| Formula | Symmetry | Theory | Average electron effective mass [m₀] |
|---|---|---|---|
| MgCd3ZnTe5 | R3m | PBEsol+D3(BJ) | 0.09 |
| In2ScGaO6 | R3 | DFT (PBE) | 0.28 |
| ZnInSiN$_{3}$ | Cc | r2SCAN meta-GGA | 0.25 |
| SnZn$_{2}$GeN$_{4}$ | Pc | DFT (PBEsol) | 0.11 |